Within TASK, tetragonal SrPbCo4C4 in I422 is found to have a DOS near EF (about ±0.2 eV) of 0.449 states/eV per atom. tetragonal Rb2TlScCl6 in P4/mmm was studied in rev-vdW-DF2, where its DOS near EF (about ±0.2 eV) equals 0.173 states/eV per atom. Within LDA, hexagonal HfIrSn in P-62m is found to have a DOS near EF (about ±0.2 eV) of 0.202 states/eV per atom. monoclinic Sc6Si2BC in C2/m was studied in TM, where its DOS near EF (about ±0.2 eV) equals 0.800 states/eV per atom. Within r2SCAN, trigonal NaZr2Cl6 in P-31m (same cell size and shape as NaTi2Cl6) is found to have a DOS near EF (about ±0.2 eV) of 1.019 states/eV per atom. Mg4Sn3 in Immm was studied in optB88-vdW, where its DOS near EF (about ±0.2 eV) equals 0.399 states/eV per atom. Within HISS, tetragonal niobium dioxide (NbO2) in I4_1/amd is found to have a DOS near EF (about ±0.2 eV) of 0.168 states/eV per atom, a modulus of rigidity (Hill average) of 112.7 GPa, a VRH Young's modulus of 289.8 GPa, a relative energy vs. the I41/a polymorph of 156.5 meV per atom, a Voigt-Reuss-Hill Poisson ratio ν_VRH of 0.285 and a polycrystalline longitudinal elastic wave velocity vl of 7.924 km/s. Measurements on NbO2 (tetragonal, I41/a) find a shear modulus of 97.7 GPa (298 K, Hill average from single-crystal constants, ultrasonic pulse), a Poisson's ratio of 0.318 (298 K, Hill average from single-crystal constants, ultrasonic pulse) and a longitudinal speed of sound of 7.877 km/s (298 K, Hill average from single-crystal constants, ultrasonic pulse). cubic NbMoRuCo in F-43m was studied in AM05, where its DOS near EF (about ±0.2 eV) equals 1.593 states/eV per atom, its average Fermi velocity equals 1.922 10⁵ m/s, its spin polarisation near the Fermi level equals -29.72 % and its maximum site-projected spin moment equals 0.547 μ_B. 2H-WSSe was studied in rev-vdW-DF2, where its DOS near EF (about ±0.2 eV) equals 0.413 states/eV per atom, its modulus of rigidity (Hill average) equals 37.37 GPa, its VRH Young's modulus equals 89.70 GPa, its C11 equals 164.8 GPa, its C12 equals -1.56 GPa and its C13 equals 26.55 GPa. tetragonal Pb2RuTaO6 in P4/mmm (-2% (110) biaxial strain) was studied in PBEsol, where its DOS near EF (about ±0.2 eV) equals 0.330 states/eV per atom, its spin polarisation near the Fermi level equals -32.53 %, its maximum site-projected spin moment equals 0.514 μ_B, its energy relative to the unstrained structure equals 10.04 meV per atom and its mean in-plane stress σ∥ (positive = tensile) equals -6.245 GPa. In2Ga2N3As in Pm was studied in WC, where its DOS near EF (about ±0.2 eV) equals 0.106 states/eV per atom. Within PBEsol+SOC, PdNi2AgIn2 in Cmmm is found to have a DOS near EF (about ±0.2 eV) of 0.602 states/eV per atom. rhombohedral As4Te3 in R-3m (-1.6% (0001) biaxial strain) was studied in OFR2 (remark: doubtful), where its DOS near EF (about ±0.2 eV) equals 0.120 states/eV per atom. Within r2SCAN+SOC, tetragonal La3RhTe2 in I4/mmm (same cell size and shape as La3RhSe2) is found to have a DOS near EF (about ±0.2 eV) of 0.734 states/eV per atom. 211 MAX phase Hf2AlC was studied in PBEsol, where its DOS near EF (about ±0.2 eV) equals 0.282 states/eV per atom, its modulus of rigidity (Hill average) equals 111.0 GPa, its VRH Young's modulus equals 264.9 GPa, its C11 equals 303.9 GPa, its C12 equals 68.96 GPa and its C13 equals 70.59 GPa. Within OFR2, hexagonal SrCoSb in P6_3/mmc (remark: doubtful) is found to have a DOS near EF (about ±0.2 eV) of 1.111 states/eV per atom.